First-principles data

compound & symmetry & system & theory & remark & result \\
\hline
the product complex of the gas-phase protolysis Rh(CH2CHCH2)3 + HCl → Rh(CH2CHCH2)2Cl + CH3CHCH2 & - & singlet & PBE0-D3(BJ)//ωB97X-D3(BJ) & not checked against measurements & ΔH_298 with respect to the isolated reactants -102.0 kJ mol⁻¹ \\
6-atom iridium cluster on the (111) surface of rhodium & - & adsorption only, no surface reaction & r2SCAN+rVV10 & this method missed its lab check; a larger cell may hold a lower, longer shape; the program warned about an electronic state; the slab's magnetism may be an artefact & energy of the heaped or upright form less the flat-lying form 1.00 eV \\
silver & Fm-3m & free-standing [100] nanowire (d = 0.46 nm), 4-atom repeat unit, axial transport at 300 K & PBEsol + non-self-consistent spin-orbit coupling on rescaled r2SCAN geometries & not checked against measurements & ballistic conductance 3.00 G₀; area-normalized ballistic conductance 1.42 ×10¹⁵ S/m²; (G_bal/A)/(G_bal/A)_bulk 1.63; bulk-normalized conductivity (CRTA, same τ as bulk) 1.09 \\
transition-state structure for C diffusing into the Ru(0001) slab & - & C coverage 1.7 atoms/nm², between the most stable subsurface sites at depths of up to 2.15 Å and 2.15–4.3 Å & rev-vdW-DF2 & - & smaller of the two carbon normal-mode frequencies transverse to the reaction path with the host immobilized 886 1/cm; ν_⊥(C) (higher of two modes perpendicular to the path, fixed host) 887 1/cm \\